Calculated properties

Calculations on Na3ICl2 (space group C2/c) with DFT-PBE yield a crystal density of 2.28 g cm⁻³, an energy relative to competing phases of 48 meV atom⁻¹ and a cohesion energy of 2.85 eV atom⁻¹.